First-principles data

Q: What does r2SCAN meta-GGA give for In7PAs6 in R3m?
A: The density is 5.422 g/cm³, the mean distance to the nearest neighbour is 2.625 Å, the lattice constant a is 4.301 Å, the lattice constant c is 73.67 Å and the mean distance from the In site to its 4 nearest neighbours is 2.633 Å.

Task: estimate the DFT (PBEsol) result for MnRu2Sn in R-3m.
Answer: density 10.71 g/cm³, mean distance to the nearest neighbour 2.655 Å, lattice constant a 4.354 Å, lattice constant c 10.64 Å and mean distance from the Sn site to its 8 nearest neighbours 2.664 Å

Q: What does HSE06 hybrid DFT give for Sr<sub>2</sub>AlNbO<sub>6</sub> in No. 123?
A: The density is 5.428 g/cm³, the mean distance to the nearest neighbour is 2.080 Å, the lattice constant a is 3.919 Å, the lattice constant c is 7.791 Å and the mean distance from the Sr site to its 11 nearest neighbours is 2.758 Å.

Q: What does r2SCAN meta-GGA give for ScZnAlO<sub>4</sub> in No. 74?
A: The density is 4.491 g/cm³, the mean distance to the nearest neighbour is 1.956 Å, the lattice constant a is 5.839 Å, the lattice constant b is 6.059 Å, the lattice constant c is 8.416 Å and the mean distance from the Al site to its 6 nearest neighbours is 1.944 Å.

Task: estimate the DFT (PBEsol) result for Fe<sub>4</sub>Ga<sub>3</sub>Ge in No. 123.
Answer: density 9.062 g/cm³, mean distance to the nearest neighbour 2.457 Å, lattice constant a 2.848 Å, lattice constant c 11.42 Å and mean distance from the Fe site to its first shell of neighbours 2.569 Å

Task: estimate the r2SCAN meta-GGA result for Ca<sub>2</sub>MgY<sub>3</sub>Te<sub>3</sub>Se<sub>3</sub> in No. 8.
Answer: density 5.123 g/cm³, mean distance to the nearest neighbour 2.900 Å, lattice constant a 7.244 Å, lattice constant b 12.52 Å, lattice constant c 7.482 Å and β of the conventional cell 108.8 °

Q: What does DFT (PBEsol) give for FeAs<sub>2</sub> in No. 140?
A: The density is 8.129 g/cm³, the mean distance to the nearest neighbour is 2.497 Å, the lattice constant a is 5.631 Å, the lattice constant c is 5.300 Å and the mean distance from the As site to its 15 nearest neighbours is 2.890 Å.
Experiment gives FeAs2 (loellingite, Pnnm) a density of 7.4 g/cm³.

Q: What does r2SCAN meta-GGA give for Sr<sub>2</sub>NiO<sub>2</sub>F<sub>2</sub> in No. 139?
A: The density is 5.095 g/cm³, the mean distance to the nearest neighbour is 2.245 Å, the lattice constant a is 3.912 Å, the lattice constant c is 12.94 Å and the mean distance from the Ni site to its 4 nearest neighbours is 1.956 Å.

Q: What does DFT (PBEsol) give for Ca2AlVO6 in Fm-3m?
A: The density is 4.093 g/cm³, the mean distance to the nearest neighbour is 2.011 Å, the lattice constant a is 7.443 Å and the mean distance from the Ca site to its 12 nearest neighbours is 2.631 Å.

Task: estimate the r2SCAN meta-GGA result for BaRh<sub>2</sub>Ga in No. 166.
Answer: density 7.204 g/cm³, mean distance to the nearest neighbour 2.675 Å, lattice constant a 4.439 Å, lattice constant c 16.73 Å and mean distance from the Ga site to its 6 nearest neighbours 2.570 Å

Q: What does r2SCAN meta-GGA give for HfAgGa2 in P4/mmm?
A: The density is 10.31 g/cm³, the mean distance to the nearest neighbour is 2.867 Å, the lattice constant a is 4.182 Å, the lattice constant c is 3.923 Å and the mean distance from the Hf site to its 12 nearest neighbours is 2.897 Å.

Task: estimate the r2SCAN meta-GGA result for WPt<sub>3</sub> in No. 221.
Answer: density 20.86 g/cm³, mean distance to the nearest neighbour 2.787 Å, lattice constant a 3.942 Å and mean distance from the Pt site to its 12 nearest neighbours 2.787 Å

Q: What does r2SCAN meta-GGA give for TiMo<sub>5</sub>Si<sub>4</sub> in No. 123?
A: The density is 7.401 g/cm³, the mean distance to the nearest neighbour is 2.630 Å, the lattice constant a is 3.217 Å, the lattice constant c is 13.88 Å and the mean distance from the Mo site to its first shell of neighbours is 2.817 Å.

Q: What does r2SCAN meta-GGA give for Mo4C in I41/amd?
A: The density is 9.511 g/cm³, the mean distance to the nearest neighbour is 2.138 Å, the lattice constant a is 6.935 Å, the lattice constant c is 5.747 Å and the mean distance from the Mo site to its first shell of neighbours is 2.138 Å.

Q: What does r2SCAN meta-GGA give for Ag<sub>3</sub>TaSe<sub>4</sub> in No. 215?
A: The density is 5.632 g/cm³, the mean distance to the nearest neighbour is 2.528 Å, the lattice constant a is 6.231 Å and the mean distance from the Ta site to its 4 nearest neighbours is 2.467 Å.

Task: estimate the r2SCAN meta-GGA result for MgLaCuZn in F-43m.
Answer: density 5.749 g/cm³, mean distance to the nearest neighbour 3.015 Å, lattice constant a 6.962 Å and mean distance from the La site to its 8 nearest neighbours 3.015 Å